Simulation summary

Q: What does DFT-HSE06 give for chalcopyrite CdSiAs2 (under an applied pressure of 4 GPa)?
A: The (V − V_0)/V_0 is -5.019 %.

Q: What does LDA (VWN) give for K5AuBi2 in R-3m, No. 166?
A: The computed min. direct gap is 0.330 eV.

Task: estimate the PET-MAD-S 1.6 (machine-learned potential) result for AgGa6Sn in P4/mmm, No. 123.
Answer: elastic modulus C44 1.31 GPa and Poisson's ratio ν_H in the Hill approximation 0.471

Task: estimate the DFT-r2SCAN result for Sr2Pd3CuBi4 in P-4m2, No. 115 (-1.6% [100] uniaxial strain).
Answer: lattice parameter c 11.21 Å, calculated density 9.143 g/cm3, mean NN distance 2.900 Å, shortest Pd–X distance (X in the first shell) 2.713 Å, longest Pd–X distance (X = first-shell neighbor) 2.805 Å and mean strain normal to the load axis 0.644 %